Calculated properties

According to r2SCAN, Gd3RuO7 (No. 36) has a mass density of 7.84 g/cm^3, an energy relative to the most stable decomposition products of -9 meV atom⁻¹ and an atomization energy per atom of 6.44 eV per atom.
According to r2SCAN, LiGaGe2N4 (I-4) has a mass density of 5.29 g/cm^3, an energy relative to the most stable decomposition products of 7 meV atom⁻¹ and an atomization energy per atom of 4.41 eV per atom.
According to r2SCAN, MnFe3Ge2 (No. 11) has a mass density of 7.97 g/cm^3, an atomization energy per atom of 4.18 eV per atom and an electronic DOS g(E_F) of 0.495 per eV per atom.
According to r2SCAN, BaCd2InSn (No. 129) has a mass density of 6.75 g/cm^3, an energy relative to the most stable decomposition products of 50 meV atom⁻¹, an atomization energy per atom of 2.40 eV per atom and an electronic DOS g(E_F) of 0.39 per eV per atom.
According to revTPSS, ScTa2CN2 (No. 166) has a mass density of 11.44 g/cm^3 and an electronic DOS g(E_F) of 0.43 per eV per atom.
At the r2SCAN level, In2SnO5 (No. 63) shows a mass density of 6.29 g/cm^3, an energy relative to the most stable decomposition products of 58 meV atom⁻¹ and an atomization energy per atom of 4.58 eV per atom.
According to PBEsol, HfTaSi2AsSe (No. 99) has a mass density of 9.44 g/cm^3, an energy relative to the most stable decomposition products of 49 meV atom⁻¹ and an electronic DOS g(E_F) of 0.26 per eV per atom.
According to r2SCAN, TiV4B6 (Cmmm) has a mass density of 5.41 g/cm^3, an energy relative to the most stable decomposition products of 17 meV atom⁻¹, an atomization energy per atom of 6.46 eV per atom and an electronic DOS g(E_F) of 0.23 per eV per atom.
According to r²SCAN+rVV10, W3MoTe2Se6 (R3m) has a mass density of 8.61 g/cm^3, an energy relative to the most stable decomposition products of 28 meV atom⁻¹ and an atomization energy per atom of 4.85 eV per atom.
At the r²SCAN+rVV10 level, Zn2AuInTe4 (I-4) shows a mass density of 6.52 g/cm^3, an energy relative to the most stable decomposition products of 33 meV atom⁻¹ and an atomization energy per atom of 2.84 eV per atom.
According to r2SCAN, Y2Hf2N3 (C2/m) has a mass density of 9.03 g/cm^3, an energy relative to the most stable decomposition products of 45 meV atom⁻¹, an atomization energy per atom of 6.72 eV per atom and an electronic DOS g(E_F) of 0.29 per eV per atom.
At the r²SCAN+rVV10 level, BaAu2SiTe4 (No. 23) shows a mass density of 6.84 g/cm^3, an energy relative to the most stable decomposition products of 39 meV atom⁻¹ and an atomization energy per atom of 3.67 eV per atom.
At the optB86b-vdW level, ScRuNOF6 (Aea2) shows a mass density of 3.47 g/cm^3 and an energy relative to the most stable decomposition products of 45 meV atom⁻¹.
According to r2SCAN, CdZnSb2 (P21/c) has a mass density of 6.51 g/cm^3, an energy relative to the most stable decomposition products of 10 meV atom⁻¹ and an atomization energy per atom of 1.99 eV per atom.
At the PBEsol level, KAu2 (No. 227) shows a mass density of 11.02 g/cm^3 and an electronic DOS g(E_F) of 0.27 per eV per atom.
At the LDA level, Ti2V2W2Zn (No. 139) shows a mass density of 10.48 g/cm^3, an energy relative to the most stable decomposition products of 35 meV atom⁻¹ and an electronic DOS g(E_F) of 1.09 per eV per atom.
According to r2SCAN, Lu2ScAlO6 (No. 14) has a mass density of 7.90 g/cm^3, an energy relative to the most stable decomposition products of 38 meV atom⁻¹ and an atomization energy per atom of 7.03 eV per atom.
According to r²SCAN+U, Mg4NiO5 (No. 12) has a mass density of 4.23 g/cm^3 and an energy relative to the most stable decomposition products of 6 meV atom⁻¹.
At the r2SCAN level, InSn2SbO8 (No. 71) shows a mass density of 6.84 g/cm^3, an energy relative to the most stable decomposition products of 22 meV atom⁻¹ and an atomization energy per atom of 4.62 eV per atom.
According to rev-vdW-DF2, AgTe4 (No. 166) has a mass density of 7.13 g/cm^3, an energy relative to the most stable decomposition products of 13 meV atom⁻¹ and an electronic DOS g(E_F) of 0.53 per eV per atom.
According to r2SCAN, RuBe3 (No. 51) has a mass density of 5.74 g/cm^3, an energy relative to the most stable decomposition products of 18 meV atom⁻¹ and an atomization energy per atom of 4.81 eV per atom.
According to r²SCAN+rVV10, Hg2PoSe (P2/m) has a mass density of 9.06 g/cm^3, an energy relative to the most stable decomposition products of 35 meV atom⁻¹ and an atomization energy per atom of 1.77 eV per atom.
At the r2SCAN level, Mg3In2B2 (No. 187) shows a mass density of 4.57 g/cm^3, an atomization energy per atom of 3.30 eV per atom and an electronic DOS g(E_F) of 0.258 per eV per atom.
At the r²SCAN+rVV10 level, Mg2Zn5Al2(Br2Cl)2(OH)14F4 (No. 2) shows a mass density of 3.23 g/cm^3, an energy relative to the most stable decomposition products of 31 meV atom⁻¹ and an atomization energy per atom of 3.92 eV per atom.
At the r2SCAN level, Sn6SbAs7 (No. 148) shows a mass density of 6.74 g/cm^3, an energy relative to the most stable decomposition products of 40 meV atom⁻¹, an atomization energy per atom of 3.04 eV per atom and an electronic DOS g(E_F) of 0.35 per eV per atom.
At the r²SCAN+rVV10 level, Sm6Bi2O7 (No. 115) shows a mass density of 8.04 g/cm^3, an energy relative to the most stable decomposition products of 63 meV atom⁻¹ and an electronic DOS g(E_F) of 0.08 per eV per atom.
According to r²SCAN+D4, Bi2Ge3Se6 (No. 4) has a mass density of 6.23 g/cm^3, an energy relative to the most stable decomposition products of 51 meV atom⁻¹ and an electronic DOS g(E_F) of 0.06 per eV per atom.
According to r²SCAN+U, tungsten(IV) oxide (No. 19) has a mass density of 10.96 g/cm^3. As measured, WO2 (P21/c) has a density of 11 g/cm³.
At the r2SCAN level, BaMgBe4 (No. 191) (no spin) shows a mass density of 3.08 g/cm^3, an atomization energy per atom of 2.86 eV per atom and an electronic DOS g(E_F) of 0.43 per eV per atom.
According to r2SCAN, Be4B6O12Se (No. 217) has a mass density of 3.30 g/cm^3, an energy relative to the most stable decomposition products of -44 meV atom⁻¹ and an atomization energy per atom of 6.47 eV per atom.
At the r2SCAN level, Nd3Th4N7 (R3) shows a mass density of 10.06 g/cm^3, an energy relative to the most stable decomposition products of 1 meV atom⁻¹ and an electronic DOS g(E_F) of 0.33 per eV per atom.
According to r2SCAN, Ta2P (No. 194) has a mass density of 12.97 g/cm^3, an atomization energy per atom of 6.89 eV per atom and an electronic DOS g(E_F) of 0.801 per eV per atom.